DFT results

Compound	System	Functional	Remark	Al Bader charge [e]	Summed ligand Bader charge [e]	Displacement of the Al atom away from the surface [Å]	Shortest Al-surface bond distance, d$_{min}$ [Å]	Remaining surface coordination of the Al atom, ligands excluded
fluorinated α-Al2O3(0001), with 10.2 F per nm²	top Al atom (originally bonded to 3 F and 3 O) carrying 2 OCH3 (the surface has 2 F fewer), in a rebuilt form of the surface, 1.37 nm² cell	r²SCAN+rVV10	the starting site has a lower form; the surface has many rebuilt forms, and lower ones may exist	2.60	-1.68	-0.05	1.75	4